Q: What does r2SCAN+rVV10 give for Mg3CdIn8S16 (P2/m)?
A: The elastic shear modulus is 28 GPa and the E-modulus is 74 GPa.

Task: estimate the r2SCAN+DMFT at 600 K with a fixed double counting result for orthorhombic CoPd2 (Immm) (double counting: fixed, kelvin: 600).
Answer: magnetic-ion contribution to the states at the poorer edge of the DMFT gap (0 if there is no gap or a wide band sets it) 0.00 %

Q: What does DD-RSH-CAM give for monoclinic Y2MgGeO6 (P21/c)?
A: The theoretical electronic band gap from the dielectric-dependent range-separated hybrid DD-RSH-CAM is 8.06 eV.

Q: What does DFT-r2SCAN give for the (0001) surface plane of trigonal Ce4Os7 (P-3m1)?
A: The surface energy is 0.7 J/m2.

Q: What does DFT-r2SCAN give for an isolated As solute atom in tetragonal Co4Ge5 (P-4c2)?
A: The solution enthalpy ΔH_sol of arsenic is -0.17 eV, the solution enthalpy ΔH_sol of As at the solid solubility limit is 0.14 eV, the lattice volume change per dissolved arsenic atom is -0.8 Å^3 and the change in heat of solution ΔH_sol on going from the elemental reference to saturation is 0.31 eV.

Task: estimate the DFT-r2SCAN result for the (010) surface of LaSmAl2O6 (Pmn21).
Answer: surface energy 1.6 J/m2

Q: What does DFT-r2SCAN give for monoclinic Ti3Al7 (C2/m)?
A: The atomic volume is 16 Å³ per atom.

Task: estimate the the study of doping limits (r2SCAN+rVV10, against HSE06's band edges) result for orthorhombic MgInSbTe (Pca21).
Answer: p-type doping limit above the VBM 0.09 eV and depth of the n-type pinning level below the bottom of the conduction band 0.11 eV